Computed values

MACE-MPA-0 (machine-learned potential) run on monoclinic lanthanum lead oxide La5Pb2O12 (space group C2/m) finished: volume = 17 Å³/atom
PBEsol run on Ru4NiAl3Ge2 (space group C2/m) finished: volume = 13 Å³/atom
MACE-MPA-0 (machine-learned potential) run on tetragonal cobalt rhodium nickel silicide CoRhNi4Si6 (space group I4/mmm) finished: volume = 11 Å³/atom
r2SCAN+D3(BJ) run on monoclinic V2Se3SH2 (space group Pm) finished: volume = 14 Å³/atom